r2SCAN+rVV10 run on Sn_6 cluster adsorbed on a freestanding MoS2 monolayer with a top-side S vacancy concentration of 1/16, lowest-energy structure found, unreacted with the surface (remark: this method missed its lab check; each separated part has a vacancy of its own) finished: average adatom–adatom binding energy per atom of the cluster, isolated-adatom reference (positive = attractive) = -0.43 eV, energy required to detach a single atom from the cluster onto the bare surface as an isolated adatom = -0.82 eV, reaction energy for dissociation into adsorbed fragments of 4 and 2 atoms = 0.09 eV, reaction energy for dissociation into adsorbed fragments of 3 and 3 atoms = 0.57 eV
rev-vdW-DF2 run on Ti_3 cluster on the hydroxylated (-111) surface of monoclinic HfO2 with 2.3 nm⁻² terminal OH and 2.3 nm⁻² bridging OH, minimum-energy geometry found, adsorbate–surface reaction allowed (remark: the same calculation in r2SCAN+rVV10 missed its lab check; may include a change of the surface itself; it reacts with the surface, and a lower structure may well be missing) finished: average adatom–adatom binding energy per atom of the cluster, isolated-adatom reference (positive = attractive) = 2.01 eV
r2SCAN+rVV10 run on a 4-atom Zn cluster on bare cubic TaN(100), distorted, lowest form found, unreacted with the surface (remark: this method missed its lab check; the slab's magnetism may be an artefact; a soft, vacancy-free slab, unlike the real crystal) finished: average adatom–adatom binding energy per atom of the cluster, isolated-adatom reference (positive = attractive) = 0.31 eV, energy required to detach a single atom from the cluster onto the bare surface as an isolated adatom = 0.34 eV, E_form per atom (vs. bulk metal) = 0.57 eV, cluster binding energy per atom with respect to atoms in vacuum (> 0 if bound) = 1.11 eV, reaction energy for dissociation into adsorbed fragments of 2 and 2 atoms = 0.59 eV
PBEsol run on Sn6/Ag(111), lowest-energy structure found, unreacted with the surface (remark: the same calculation in r2SCAN+rVV10 missed its lab check) finished: average adatom–adatom binding energy per atom of the cluster, isolated-adatom reference (positive = attractive) = 0.63 eV, energy required to detach a single atom from the cluster onto the bare surface as an isolated adatom = 0.71 eV, reaction energy for dissociation into adsorbed fragments of 4 and 2 atoms = 0.75 eV, reaction energy for dissociation into adsorbed fragments of 3 and 3 atoms = 0.69 eV
r2SCAN+rVV10 run on Pd_3 on the (101) surface of α-cristobalite SiO2 bearing 4.9 F atoms per nm², lowest-energy structure found, unreacted with the surface (remark: this method missed its lab check; an atom lies within the surface) finished: average adatom–adatom binding energy per atom of the cluster, isolated-adatom reference (positive = attractive) = 0.75 eV, energy required to detach a single atom from the cluster onto the bare surface as an isolated adatom = 1.55 eV
rev-vdW-DF2 run on Re_4 on fully CH3-terminated Si(111) (one CH3 on each top Si atom), lowest-energy structure found, unreacted with the surface (remark: the same calculation in r2SCAN+rVV10 missed its lab check; may include a change of the surface itself; rests on an intact structure that is metastable against reacting with the surface) finished: average adatom–adatom binding energy per atom of the cluster, isolated-adatom reference (positive = attractive) = 3.49 eV, energy required to detach a single atom from the cluster onto the bare surface as an isolated adatom = 5.53 eV, reaction energy for dissociation into adsorbed fragments of 2 and 2 atoms = 5.80 eV
PBEsol run on a 6-atom Nb cluster on bare TiN(111), ending in Ti, lowest form found, unreacted with the surface (remark: the same calculation in r2SCAN+rVV10 missed its lab check; includes a change of the slab's own moment; a larger cell may hold a lower, longer shape; the slab's magnetism may be an artefact) finished: average adatom–adatom binding energy per atom of the cluster, isolated-adatom reference (positive = attractive) = 1.10 eV, energy required to detach a single atom from the cluster onto the bare surface as an isolated adatom = 1.39 eV
PBEsol run on Pt_6/TiC(100) (clean surface), lowest-energy structure found, unreacted with the surface (remark: the same calculation in r2SCAN+rVV10 missed its lab check; a larger cell may hold a lower, longer shape) finished: average adatom–adatom binding energy per atom of the cluster, isolated-adatom reference (positive = attractive) = 0.75 eV, energy required to detach a single atom from the cluster onto the bare surface as an isolated adatom = 0.82 eV, E_form per atom (vs. bulk metal) = 0.53 eV, reaction energy for dissociation into adsorbed fragments of 4 and 2 atoms = 1.56 eV, reaction energy for dissociation into adsorbed fragments of 3 and 3 atoms = 1.36 eV
rev-vdW-DF2 run on Nb_n cluster (n = 3) adsorbed on a 1T-phase SnS2 monolayer, minimum-energy geometry found, adsorbate–surface reaction allowed (remark: the same calculation in r2SCAN+rVV10 missed its lab check; it reacts with the surface, and a lower structure may well be missing) finished: average adatom–adatom binding energy per atom of the cluster, isolated-adatom reference (positive = attractive) = 1.35 eV, E_form per atom (vs. bulk metal) = -0.73 eV
RPBE run on Re4/Rh(111), lowest-energy structure found, unreacted with the surface (remark: the same calculation in r2SCAN+rVV10 missed its lab check) finished: average adatom–adatom binding energy per atom of the cluster, isolated-adatom reference (positive = attractive) = 0.90 eV, energy required to detach a single atom from the cluster onto the bare surface as an isolated adatom = 1.26 eV, E_form per atom (vs. bulk metal) = 1.55 eV, cluster binding energy per atom with respect to atoms in vacuum (> 0 if bound) = 5.49 eV, reaction energy for dissociation into adsorbed fragments of 2 and 2 atoms = 2.03 eV
PBEsol run on a 3-atom Ag cluster on bare RuO2(110), lowest form found, unreacted with the surface (remark: the same calculation in r2SCAN+rVV10 missed its lab check; the slab's magnetism may be an artefact) finished: average adatom–adatom binding energy per atom of the cluster, isolated-adatom reference (positive = attractive) = 0.65 eV, energy required to detach a single atom from the cluster onto the bare surface as an isolated adatom = 0.80 eV, E_form per atom (vs. bulk metal) = 0.80 eV, cluster binding energy per atom with respect to atoms in vacuum (> 0 if bound) = 2.29 eV
PBEsol run on Bi_n cluster (n = 2) adsorbed on a 1T-phase PtSe2 monolayer, lowest-energy structure found, unreacted with the surface (remark: the same calculation in r2SCAN+rVV10 missed its lab check) finished: average adatom–adatom binding energy per atom of the cluster, isolated-adatom reference (positive = attractive) = 0.99 eV, energy required to detach a single atom from the cluster onto the bare surface as an isolated adatom = 1.98 eV, cluster binding energy per atom with respect to atoms in vacuum (> 0 if bound) = 1.87 eV